Crystal; Theory; Remark; Result
cleavage of H from the cyclic adsorbate cyclo[C(CH(CH3)2)CH2CH2C(CH3)CHCH]*, leaving cyclo[C(CH(CH3)2)CHCH2C(CH3)CHCH]* and H*, on Ru(0001); optB88-vdW//rev-vdW-DF2; the same calculation in rev-vdW-DF2 missed its lab check; "reaction barrier measured from the adsorbed reactant 0.40 eV; E_a,app (from the gas-phase reactant) -1.93 eV"
CH3C(CH)O* → CH3CCH* + O* on Mo(110); r²SCAN+rVV10//rev-vdW-DF2; the same calculation in rev-vdW-DF2 missed its lab check; reaction barrier measured from the adsorbed reactant 0.10 eV